Crystal; Symmetry; Functional; n(589 nm) at 6° from c; Refractive index for 589 nm light polarised at an angle of 35° to the a-axis; Principal refractive index at 589 nm (18° from b)
Br6 Cs1 Cu1 Sc1; P1, #1; r2SCAN+rVV10 shifted to the HSE06 gap; 2.17; 2.50; 2.84